{"formula": "Rh3CuGa4", "sg": "I4/mmm", "xc": "MACE-MPA-0 (machine-learned potential)", "remark": "doubtful: it relaxed to a cell whose proportions differ from the given one's by over 8%", "lowest q = 0 optical phonon frequency ν_opt (minus sign if imaginary) [cm⁻¹]": 49.22}
{"formula": "orthorhombic BaZnInGa2", "sg": "Imm2", "xc": "GGA-PBEsol", "lowest q = 0 optical phonon frequency ν_opt (minus sign if imaginary) [cm⁻¹]": 67.91}
{"formula": "rhombohedral HfNiSi", "sg": "R-3m", "xc": "GGA-PBEsol", "lowest q = 0 optical phonon frequency ν_opt (minus sign if imaginary) [cm⁻¹]": 20.86}
{"formula": "rhombohedral Ta2W3Mo2", "sg": "R-3m", "xc": "EAM (force field)", "lowest q = 0 optical phonon frequency ν_opt (minus sign if imaginary) [cm⁻¹]": 120.6}
{"formula": "rhombohedral Ga2Al3PAs4", "sg": "R3m", "xc": "PET-MAD-S 1.6 (machine-learned potential)", "lowest q = 0 optical phonon frequency ν_opt (minus sign if imaginary) [cm⁻¹]": 49.54}
{"formula": "orthorhombic Hf3Pd2NiGaAl2", "sg": "Amm2", "xc": "GGA-PBEsol", "lowest q = 0 optical phonon frequency ν_opt (minus sign if imaginary) [cm⁻¹]": 98.21}
{"formula": "hexagonal Y3AuAl3Ge2", "sg": "P-62m", "xc": "PET-MAD-S 1.6 (machine-learned potential)", "lowest q = 0 optical phonon frequency ν_opt (minus sign if imaginary) [cm⁻¹]": 73.97}
{"formula": "CrIr5", "sg": "Cmmm", "xc": "MACE-MPA-0 (machine-learned potential)", "lowest q = 0 optical phonon frequency ν_opt (minus sign if imaginary) [cm⁻¹]": 98.94}
{"formula": "tetragonal Ti4CSb2", "sg": "I4/mmm", "xc": "PET-OMAD-S (machine-learned potential)", "lowest q = 0 optical phonon frequency ν_opt (minus sign if imaginary) [cm⁻¹]": 71.37}
{"formula": "orthorhombic Ti2VSi2Ge", "sg": "Cmmm", "xc": "GGA-PBEsol", "lowest q = 0 optical phonon frequency ν_opt (minus sign if imaginary) [cm⁻¹]": 59.05}
{"formula": "TiTa2Ru4Al", "sg": "R-3m", "xc": "PET-MAD-S 1.6 (machine-learned potential)", "lowest q = 0 optical phonon frequency ν_opt (minus sign if imaginary) [cm⁻¹]": 105.2}
{"formula": "trigonal InGa2N2As", "sg": "P3m1", "xc": "SevenNet-l3i5 (machine-learned potential)", "lowest q = 0 optical phonon frequency ν_opt (minus sign if imaginary) [cm⁻¹]": 56.10}